First-principles data

SevenNet-l3i5 (machine-learned potential) predicts that monoclinic NiGa2S2Se2 in C2, no. 5 has an isotropic shear modulus μ (Hill approximation) of 17.46 GPa, a polycrystalline Young's modulus (Hill) of 45.39 GPa, a Poisson's ratio (Hill) of 0.300, a longitudinal wave speed cL in a polycrystal of 3.697 km/s, a polycrystalline shear wave velocity of 1.976 km/s and a Debye temperature from elastic constants of 233.5 K.
PBE+D3(BJ) predicts that Ge2SSe3 in P3m1 has a V/N of 21.6 Å3/atom.
HSE06@PBE gives monoclinic GaAl2BAs4 in Cm, no. 8 (+0.8% uniaxial strain along [100]) a theoretical E_gap of 0.93 eV.
SevenNet-l3i5 (machine-learned potential) predicts that orthorhombic PtCoB2 in Pmn2_1, no. 31 has a wavenumber of the lowest-lying optical phonon at the Brillouin zone centre (negative if imaginary) of 71.08 cm^-1.
PBE predicts that hexagonal TaVN2 in P-6m2, no. 187 (-2.4% biaxial strain in the (10-10) plane) (remark: doubtful) has an E_strained − E_unstrained of 29.30 meV/atom.
PBEsol gives pyrite-type CdS2 (+1% uniaxial strain along [111]) a V/N of 20.8 Å3/atom.
PBE+D3(BJ) gives monoclinic ordered W0.5Mo0.5Te2 in P2_1/m, no. 11 (-0.8% biaxial strain in the (001) plane) an average DOS within approximately ±0.4 eV of the Fermi level of 0.325 states/eV per atom, an E_strained − E_unstrained of 1.574 meV/atom and a mean biaxial stress (tension positive) of -1.211 GPa.
PBEsol gives orthorhombic Mg2CrMoO8 in Amm2, no. 38 (-0.75% uniaxial strain along [100]) an E_strained − E_unstrained of 0.238 meV/atom and a uniaxial stress (tension positive) of -0.588 GPa.
PBE+D3(BJ) gives orthorhombic ordered WS1.5Te0.5 in Imm2, no. 44 (-0.8% biaxial strain in the (010) plane) a lattice parameter a of 3.208 Å, a lattice constant b of 25.90 Å, a lattice parameter c of 5.515 Å, a density of 8.571 g/cm3, a mean nearest-neighbour (NN) spacing of 2.453 Å and a minimum distance from S to its nearest neighbors of 2.389 Å.
PBE predicts that 8H-ZnS in P63mc (started as P63mc (form 1)) has a theoretical direct band gap of 2.030 eV. When it is measured, the band gap is 3.83 eV (8H).
PBEsol gives hexagonal Hf4C3Si in P6_3/mmc, no. 194 an enthalpy of formation of -0.96 eV per atom.
r2SCAN gives monoclinic Al5PAs2Sb2 in Cm, no. 8 (+2.4% uniaxial strain along [001], other dimensions held) (remark: doubtful) an electron band mass of 0.36 mₑ.